Computed values

Sc2BiSbSe4Te2 (Cm) by PET-OMat-S+D3(BJ) (machine-learned potential) => bulk modulus 44 GPa
VNbO4 (I-4m2) by PBEsol => density of states within about 0.2 eV of the Fermi level 0.545 states/eV per atom, spin polarisation near the Fermi level 89.70 %, largest spin moment on one atom 1.676 μB
SnBiSbTe4 (R3m), sheet, 1 layer by r2SCAN+rVV10 (remark: doubtful) => electron affinity 4.28 eV
Pt2Pd2AlZn3 (Fmm2) by LDA (remark: doubtful: it includes the strain energy of another functional's geometry) => energy of mixing from PtPdZn2 and PtPdAl2 in the Pmmm structure -23.08 meV/atom
NaLiNb2O6 (R3), substitutional N on the O site (3-fold site), N doping level: 16.7% by mBJ => net spin moment of the cell 1 μB, largest spin moment on one atom 0.588 μB
HgS (P3221), I substituting for S, 1 in 12 by PBE => calculated widest gap near the Fermi level 0.979 eV, calculated gap between filled and empty levels 0.000 eV [lab value: undoped HgS (red HgS, P3121): band gap 2.1 eV]
B2 NiMn (110) surface (Pm-3m), thickness t = 6.1 Å by revPBE => density of states within about 0.2 eV of the Fermi level 0.715 states/eV per atom, spin polarisation near the Fermi level -21.79 %, largest spin moment on one atom 3.880 μB
FeB-type hafnium monosilicide (100) surface, thickness t = 6.9 Å by PBE => work function 2.90 eV
TaCu (11-20) surface (R-3m), thickness t = 5.5 Å by ADP (force field) => surface energy 2.23 J/m²
ordered WS1.5Se0.5 (P3m1) by PBE+D3(BJ) => lattice constant a 3.184 Å, lattice constant c 12.30 Å
AgAsO3 (C2/c) by SevenNet-0 (machine-learned potential) => formation energy -0.86 eV per atom
Hf2Zr2CN3 (R3m), (11-20) surface, 4.8 Å film by r2SCAN (remark: doubtful: it includes the strain energy of another functional's geometry) => surface energy 3.22 J/m²
Sc2AlGaO6 (R3) by PBEsol => mean electron effective mass 0.63 electron masses
SiAl2 (I4/mmm), substitutional Zn on the Al site, substituted fraction x = 1/18 by LAK => density of states within about 0.4 eV of the Fermi level 0.376 states/eV per atom
Pb2CaWO6 (I4/m) by PBE => hole mass (harmonic mean over directions) 0.836 m_e
ZrTi2N3 (Immm), (001) surface, 4.6 Å film by LDA => work function 3.90 eV
Mo, (111) film, about 8 Å thick, with Nb for the outermost Mo by PBEsol => density of states within about 0.2 eV of the Fermi level 0.835 states/eV per atom
Ga2AsP (P3m1), neutral Ga-on-P antisite (site 2 of 3), 36-atom cell by PBEsol (remark: doubtful) => net spin moment of the cell 0.237 μB, largest spin moment on one atom 0.034 μB
CoPtGeSi (100) surface (P21), thickness t = 9.6 Å by PBEsol => work function 4.71 eV
AlZr (11-20) surface (P-6m2), thickness t = 7.7 Å by optB86b-vdW => work function 3.33 eV
PtCu2Al2, (001)-oriented slab, approximately 13 Å in thickness, {110}-oriented in the parent tetragonal frame, cobalt in place of the outermost copper by r2SCAN (remark: doubtful) => work function 3.83 eV
IrSn4 (110) surface (Ccce), thickness t = 11.3 Å by RPBE => density of states within about 0.2 eV of the Fermi level 0.392 states/eV per atom
Sc2O2Se (I4/mmm) by PBEsol => calculated band gap 1.15 eV
Mg4AlSb (R-3m), (11-20) surface, 7.0 Å film by PBEsol => surface energy 0.68 J/m²